According to HSE06 on r2SCAN geometries, a Zn atom (bonded to 4 O; 3.73 Å from the defect) at interstitial H (charge -1; as H on metal; nearest metals Zn at 1.6 Å, Zn at 1.8 Å, Zn at 2.2 Å, Zn at 3.3 Å and Zn at 3.3 Å) in In-Zn-O in the amorphous phase (In:Zn at. ratio 1:5) (remark: such values missed their lab check; a learned potential made the glass; usually not the lowest form at this charge; includes a lasting rearrangement of the glass; the sign means little, as η is near 1) has a quadrupole coupling C_Q of ⁶⁷Zn of -18.8 MHz.

At the LAK on r2SCAN geometries level, a Zn atom (neighbours O at 1.90, 1.94 and 2.05 Å; H at 1.68 Å; nearest metal Zn at 2.74 Å; 1.68 Å from the defect) at an O vacancy holding two H (charge +2; as one H on metal and a hydroxyl; the missing O was bonded to 1 In, 1 Ga and 2 Zn; nearest metals Zn at 2.0 Å, Zn at 2.0 Å, In at 2.2 Å, Ga at 2.4 Å and Zn at 3.4 Å) in amorphous In-Ga-Zn oxide (In:Ga:Zn = 1:1:2) (remark: such values missed their lab check; a learned potential made the glass) shows a quadrupole coupling C_Q of ⁶⁷Zn of 20.1 MHz and a field-gradient asymmetry η of 0.49.

According to LAK on r2SCAN geometries, a Zn atom (bonded to 4 O at 1.95 to 2.01 Å) (the lower in coupling of 2 such) in Ga-Zn-O in the amorphous phase (Ga:Zn at. ratio 1:1) (quenched structure 4, no defects) (remark: such values missed their lab check; a learned potential made the glass; the sign means little, as η is near 1) has a quadrupole coupling C_Q of ⁶⁷Zn of -13.4 MHz.

At the DFT-r2SCAN level, a Zn atom (bonded to 4 O; to 5 O without the defect; 2.36 Å from the defect) at an O vacancy (charge 0; the missing O was bonded to 4 Zn; nearest metals Zn at 1.5 Å, Zn at 1.7 Å, Zn at 2.4 Å, Zn at 2.9 Å and Zn at 3.0 Å) in Ga-Zn-O in the amorphous phase (Ga:Zn at. ratio 1:5) (remark: such values missed their lab check; a learned potential made the glass; includes a lasting rearrangement of the glass) shows a quadrupole coupling C_Q of ⁶⁷Zn of -22.9 MHz and a field-gradient asymmetry η of 0.53.

According to LAK on r2SCAN geometries, a Zn atom (bonded to 4 O; 3.98 Å from the defect) at interstitial H (charge -1; as a hydroxyl; nearest metals Ga at 2.4 Å, Ga at 2.5 Å, Ga at 2.6 Å, Ga at 2.8 Å and Zn at 3.0 Å) in Ga-Zn-O in the amorphous phase (Ga:Zn at. ratio 2:1) (remark: such values missed their lab check; a learned potential made the glass; metals trap two of the electrons; includes a lasting rearrangement of the glass) has a quadrupole coupling C_Q of ⁶⁷Zn of -26.1 MHz.

At the DFT-r2SCAN level, a Zn atom (bonded to 4 O; 3.57 Å from the defect) at an O vacancy with one H 3.6 Å away (charge -1; as H on metal; the missing O was bonded to 1 In and 3 Zn; the metals nearest to the vacant site are In at 2.0 Å, Zn at 2.1 Å, In at 2.4 Å, In at 2.6 Å and Zn at 3.1 Å) in In-Zn-O in the amorphous phase (In:Zn at. ratio 1:1) (remark: such values missed their lab check; a learned potential made the glass; it may ionize in a larger cell; metals trap two of the electrons, and in HSE06 such forms are almost never as stable as charge +1) shows a quadrupole coupling C_Q of ⁶⁷Zn of -18.2 MHz and a field-gradient asymmetry η of 0.59.

At the DFT-r2SCAN level, a Zn atom (neighbours O at 1.95, 1.98, 1.99 and 2.07 Å; nearest metal Zn at 2.81 Å; 2.43 Å from the defect) at interstitial H (charge +1; as a hydroxyl; nearest metals Zn at 2.4 Å, Zn at 2.4 Å, Zn at 2.6 Å, In at 2.6 Å and In at 2.9 Å) in In-Zn-O in the amorphous phase (In:Zn at. ratio 1:3) (remark: such values missed their lab check; a learned potential made the glass; the sign means little, as η is near 1) shows a quadrupole coupling C_Q of ⁶⁷Zn of 24.0 MHz and a field-gradient asymmetry η of 0.88.

At the HSE06 on r2SCAN geometries level, a Zn atom (bonded to 4 O; to 5 O without the defect; 3.64 Å from the defect) at interstitial H (charge -1; as H on metal; nearest metals Zn at 1.7 Å, Zn at 1.8 Å, Zn at 1.9 Å, Ga at 3.5 Å and In at 3.5 Å) in amorphous InGaZnO_x (In/Ga/Zn molar ratio 2/1/3) (remark: such values missed their lab check; a learned potential made the glass; usually not the lowest form at this charge; includes a lasting rearrangement of the glass) shows a quadrupole coupling C_Q of ⁶⁷Zn of -22.7 MHz.

According to r2SCAN with semicore states, a Zn atom (bonded to 4 O at 1.89 to 2.02 Å) (the lower in coupling of 2 such) in Ga-Zn-O in the amorphous phase (Ga:Zn at. ratio 1:2) (quenched structure 7, no defects) (remark: such values missed their lab check; a learned potential made the glass) has a quadrupole coupling C_Q of ⁶⁷Zn of -20.0 MHz.

At the LAK on r2SCAN geometries level, a Zn atom (bonded to 4 O; 3.98 Å from the defect) at an O vacancy holding one H (charge +1; as H on metal; the missing O was bonded to 2 In and 1 Zn; nearest metals Zn at 1.9 Å, In at 2.2 Å, In at 2.6 Å, Zn at 2.7 Å and In at 3.3 Å) in In-Zn-O in the amorphous phase (In:Zn at. ratio 5:1) (remark: such values missed their lab check; a learned potential made the glass; includes a lasting rearrangement of the glass; the sign means little, as η is near 1) shows a quadrupole coupling C_Q of ⁶⁷Zn of -24.8 MHz.

According to LAK on r2SCAN geometries, a Zn atom (bonded to 4 O; 2.60 Å from the defect) at two interstitial H from a split H2 (charge 0; as one H on metal and a hydroxyl; the metals nearest to either H are Zn at 1.6 Å, Zn at 1.7 Å, In at 2.6 Å, Zn at 2.6 Å and In at 2.6 Å) in amorphous In-Zn oxide (In:Zn = 2:1) (remark: such values missed their lab check; a learned potential made the glass) has a quadrupole coupling C_Q of ⁶⁷Zn of 29.4 MHz.

According to LAK on r2SCAN geometries, a Zn atom (bonded to 5 O at 2.04 to 2.25 Å) in amorphous In-Ga-Zn oxide (In:Ga:Zn = 1:3:6) (defect-free, quenched sample 6) (remark: such values missed their lab check; a learned potential made the glass) has a quadrupole coupling C_Q of ⁶⁷Zn of 29.1 MHz.